At the GFN1-xTB (tight binding) level, dhcp palladium (remark: without LO-TO splitting) shows a highest-frequency Γ mode without LO–TO splitting of 186 cm⁻¹. At the r2SCAN meta-GGA level, CdZn2S3 in Cc (at 2 GPa) (remark: without LO-TO splitting) shows a highest-frequency Γ mode without LO–TO splitting of 342 cm⁻¹. At the r2SCAN meta-GGA level, La2Rh2AlSi in No. 99 (in the La2Co2AlSi lattice) (remark: without LO-TO splitting) shows a highest-frequency Γ mode without LO–TO splitting of 367 cm⁻¹. According to SevenNet-l3i5 (machine-learned potential), ZrGeSb in No. 129 (uniaxially strained by +2% along [001]) (remark: without LO-TO splitting) has a highest-frequency Γ mode without LO–TO splitting of 168 cm⁻¹. According to PET-OMat-S (machine-learned potential), CoPdNi4 in No. 65 ((001) biaxial strain, ε = +1.5%) (remark: without LO-TO splitting) has a highest-frequency Γ mode without LO–TO splitting of 257 cm⁻¹. According to HSE06 hybrid DFT, HfV4W in No. 216 (in the TiV4W lattice) (remark: without LO-TO splitting) has a highest-frequency Γ mode without LO–TO splitting of 359 cm⁻¹. At the HSE06 hybrid DFT level, NiPt3Al8 in Pm-3m (remark: doubtful; without LO-TO splitting) shows a highest-frequency Γ mode without LO–TO splitting of 321 cm⁻¹. According to SevenNet-l3i5 (machine-learned potential), In5Al2As4Bi3 in No. 160 (remark: without LO-TO splitting) has a highest-frequency Γ mode without LO–TO splitting of 288 cm⁻¹. According to SevenNet-0 (machine-learned potential), PbSe2 in Pa-3 (+2.4% biaxial strain in the (111) plane, other dimensions held) (remark: without LO-TO splitting) has a highest-frequency Γ mode without LO–TO splitting of 229 cm⁻¹. At the PET-OMat-S (machine-learned potential) level, epsilon-tricobalt nitride ((11-20) biaxial strain, ε = -2.25%) (remark: without LO-TO splitting) shows a highest-frequency Γ mode without LO–TO splitting of 584 cm⁻¹. According to SevenNet-0 (machine-learned potential), TaNbWCu in No. 99 (remark: without LO-TO splitting) has a highest-frequency Γ mode without LO–TO splitting of 159 cm⁻¹. At the GGA-PBEsol level, HgInPTe in No. 160 (remark: without LO-TO splitting) shows a highest-frequency Γ mode without LO–TO splitting of 291 cm⁻¹. At the GGA-PBEsol level, IrNi2MgB in P4/mmm (remark: without LO-TO splitting) shows a highest-frequency Γ mode without LO–TO splitting of 715 cm⁻¹. According to GGA-PBEsol, Y2ZnAl6 in No. 12 (remark: doubtful: it relaxed to a cell whose proportions differ from the given one's by over 8%; without LO-TO splitting) has a highest-frequency Γ mode without LO–TO splitting of 340 cm⁻¹. According to HSE06 hybrid DFT, Mn2FeSi in F-43m (remark: not the ground state; doubtful; without LO-TO splitting) has a highest-frequency Γ mode without LO–TO splitting of 264 cm⁻¹. According to N12, PbSnSSe in R3m (remark: without LO-TO splitting) has a highest-frequency Γ mode without LO–TO splitting of 221 cm⁻¹.